DFT results

cubic PbGd3C [Pm-3m] by r²SCAN → E_form -0.63 eV/atom